Computed values

a-SiO₂ surface at a coverage of 4.1 OH/nm², band of the N-C stretch of CH3 bonded to N (mixed with the N-C stretch of CH2 bonded to C and N; the higher in wavenumber of 2 such; one mode per cell) at the reacting site before the step O-H* + O-Hf(NEtMe)3* → (O)2Hf(NEtMe)2* + HNEtMe (earlier: Hf(NEtMe)4 binds at O-H and loses NEtMe as HNEtMe), cell area 1.5 nm² by r2SCAN+rVV10 (remark: such values missed their lab check in r2SCAN+rVV10; one small patch, and a learned potential made the glass) -> harmonic wavenumber 1132 cm^-1
hexagonal lanthana, (Hᵢ–Oᵢ) defect complex, charge +1, at a 6-fold site of O, C1 symmetry, local vibrational mode: the 3rd highest of 4, mainly a stretch of O-O by r2SCAN meta-GGA (remark: its lab check passed, but had no case like this) -> harmonic wavenumber 915 cm^-1, harmonic LVM frequency with the defect's ¹⁶O replaced by ¹⁸O 890 cm^-1, harmonic vibrational frequency with one ¹⁶O atom 1.46 Å from the defect's O replaced by ¹⁸O 889 cm^-1
Si(001)-(2×1):H surface (termination intact outside the sites involved), band of the antisymmetric Ge-H stretch of GeH3 bonded to Ge (2 modes per cell) at the reacting site after the step Ge2H6(g) → Ge2H5* + H* (at the two atoms of one dimer (bare Ge and bare Ge)), cell area 2.4 nm² by r2SCAN+rVV10 (remark: the product may have lower forms) -> intensity-weighted band center in the harmonic approximation 2152 cm^-1, anharmonicity-corrected wavenumber (Morse model) 2075 cm^-1, harmonic vibrational frequency upon H-to-D isotopic substitution 1534 cm^-1